1. GaSi2O4(AsO4) (P32): r2SCAN+rVV10 bulk modulus 44 GPa
2. antifluorite Mg2Sn (Fm-3m): r²SCAN bulk modulus 46 GPa [experiment: bulk modulus = 41.66 GPa (298 K, adiabatic)]
3. Hf<sub>3</sub>Sc<sub>2</sub>B<sub>2</sub>C<sub>4</sub> (P6<sub>3</sub>/mmc): r²SCAN bulk modulus 207 GPa
4. LaCuSb2 (P4/nmm): GGA-PBEsol bulk modulus 74 GPa
5. Sn<sub>9</sub>Cd<sub>11</sub>Li<sub>18</sub>AsHS<sub>39</sub> (P1): r²SCAN bulk modulus 37 GPa
6. Eu6Cu22Cd (Fm-3m): r²SCAN bulk modulus 75 GPa
7. Pd<sub>5</sub>Ni<sub>4</sub> (Immm): r²SCAN bulk modulus 179 GPa
8. La<sub>3</sub>NaGeTe<sub>3</sub> (I4<sub>1</sub>32): r2SCAN+rVV10 bulk modulus 45 GPa
9. Ni<sub>2</sub>MoTa<sub>3</sub>N (Fd-3m): r²SCAN bulk modulus 274 GPa
10. FeNiAl2 (P4/mmm): r²SCAN bulk modulus 140 GPa
11. Ba24Co7O36(NO4) (P-4m2): r2SCAN+U bulk modulus 76 GPa
12. Bi<sub>13</sub>Y<sub>3</sub>O<sub>24</sub> (R3): r²SCAN bulk modulus 53 GPa